Calculated properties

We ran ωB97X-D3(BJ) on gaseous Cr(PF3)⁺ (sextet, cation of: (trifluorophosphine)chromium) and found that its r(Cr-P) is 2.526 Å. When gaseous Cr(PF3)3⁺ (sextet, cation of: tris(trifluorophosphine)chromium) is calculated with ωB97X-D3(BJ), the distance from central Cr to ligand P is 2.502 Å, the minimum bond angle θ(P–Cr–P) is 119 degrees and the maximum P–Cr–P valence angle is 121 degrees.